Calculations on V_O near the a-HfO2/a-SiO2 interface, model 2 (1.2 Å into the amorphous SiO2 from interface 1, total charge 0, reaction: Si-Si + H2 → Si-H + H-Si) with r2SCAN+rVV10 (remark: one path at one site in one model; an end point may not be fully relaxed; may include a change elsewhere in the stack; the products have a lower arrangement; not checked against measurements) yield an energy of the final state relative to the neutral site alone and H2 in the gas of 0.32 eV.